formula	symmetry	functional	remark	energy of mixing ΔE_mix (reference states: Ti2MoAl2 and Nb2MoAl2, both in space group C2/m) [meV per atom]
TiNb3Mo2Al4	P1	MS-B86bl	doubtful: it includes the strain energy of another functional's geometry	1.051